DFT results

formula & symmetry & case & method & result \\
\hline
ZrNbMo4 & P-3m1 & on the lattice of WNbMo4 & r2SCAN+rVV10 & DOS near E_F (about ±0.2 eV) 0.602 states/eV per atom \\
cubic Cu₄RhNb & F4̄3m, cubic & at p = 9 GPa & r2SCAN-L & DOS near E_F (about ±0.2 eV) 0.310 states/eV per atom \\
PdB & Cmcm & - & HISS & DOS near E_F (about ±0.2 eV) 0.243 states/eV per atom; mean carrier speed at the Fermi energy 7.954 10⁵ m/s \\
D022 VNi3 & I4/mmm & - & WC & DOS near E_F (about ±0.2 eV) 0.649 states/eV per atom; mean carrier speed at the Fermi energy 2.773 10⁵ m/s \\
YTiIr2Al & I-4m2 & - & HSEsol & DOS near E_F (about ±0.2 eV) 0.534 states/eV per atom \\
orthorhombic Ni₂AuCa₂ & Immm, orthorhombic & - & WC & DOS near E_F (about ±0.2 eV) 0.514 states/eV per atom \\
cubic GaRh₂Mg & Fm3̄m, cubic & at the lattice parameters of MgRh₂Si & r²SCAN & DOS near E_F (about ±0.2 eV) 0.255 states/eV per atom; mean carrier speed at the Fermi energy 8.716 10⁵ m/s \\
Zr3VN2 & Amm2 & - & GGA-PBEsol & DOS near E_F (about ±0.2 eV) 0.547 states/eV per atom; direction-averaged Drude plasma frequency 3.116 eV; ρ_0λ averaged over transport directions 17.35 10⁻¹⁶ Ω m² \\
tetragonal In₂Sc₄C & I4/mmm, tetragonal & - & r2SCAN+rVV10 & DOS near E_F (about ±0.2 eV) 0.663 states/eV per atom \\
Sc3RhZn2 & P4/mmm & - & HSE & DOS near E_F (about ±0.2 eV) 0.518 states/eV per atom \\
tetragonal RuWV₄ & P4/mmm, tetragonal & - & HSE & DOS near E_F (about ±0.2 eV) 0.496 states/eV per atom \\
trigonal CuAg₂Pt₃ & P3̄m1, trigonal & +2% uniaxial strain parallel to [112̄0] & OFR2 & DOS near E_F (about ±0.2 eV) 0.434 states/eV per atom \\
orthorhombic Cu₂GeSe₃ & - & (001) biaxial strain, ε = -0.5% & GGA-PBEsol & DOS near E_F (about ±0.2 eV) 0.148 states/eV per atom; total energy per atom referenced to zero strain 0.241 meV atom⁻¹; average of the two in-plane principal stresses (tension taken as positive) -0.386 GPa \\
cubic Pt₂B & Fm3̄m, cubic & - & r²SCAN & DOS near E_F (about ±0.2 eV) 0.238 states/eV per atom; mean carrier speed at the Fermi energy 11.56 10⁵ m/s; direction-averaged Drude plasma frequency 8.094 eV; ρ_0λ averaged over transport directions 8.858 10⁻¹⁶ Ω m²; relative energy vs. the Pnnm polymorph 55.25 meV atom⁻¹ \\
trigonal W₂Nb₂CN₃ & P3m1, trigonal & - & r2SCAN+SOC & DOS near E_F (about ±0.2 eV) 0.258 states/eV per atom \\
monoclinic BiCsN & C2/m, monoclinic & (010) biaxial strain, ε = -1% & r2SCAN+SOC & DOS near E_F (about ±0.2 eV) 0.524 states/eV per atom; total energy per atom referenced to zero strain 0.376 meV atom⁻¹; average of the two in-plane principal stresses (tension taken as positive) -0.189 GPa \\